Simulation summary

[PBEsol] In₂V₃Ta₃ [I4mm]: incompressibility = 157 GPa
[BEEF-vdW] 1T-PtS₂ (remark: doubtful: it relaxed to a cell whose proportions differ from the given one's by over 8%): incompressibility = 31 GPa
[r2SCAN] WC [Fm-3m]: incompressibility = 383 GPa [lab value: WC (WC type, P-6m2): bulk modulus = 384 GPa]
[EAM (force field)] Ni [R-3m]: incompressibility = 164 GPa [lab value: Ni (Fm-3m): bulk modulus = 186 GPa (300 K)]